DFT results

- bare tungsten(110), HfCl4 adsorbed on a full inhibitor layer of trichloro(propyl)silane (bound by Si(nPr)Cl3 → SiC3H7* + 3 Cl*; 1.3 per nm²), less one molecule per cell,, in-plane cell area 1.48 nm²: r2SCAN+rVV10 shortest Cl–W distance between the molecule and the surface (Cl in the molecule, W in the surface) 2.52 Å, shortest Hf–W distance between the molecule and the surface (Hf in the molecule, W in the surface) 2.68 Å, z(Hf, precursor) − z(top heavy atom, undisturbed layer) -1.8 Å, Bader net charge of the adsorbate -0.70 e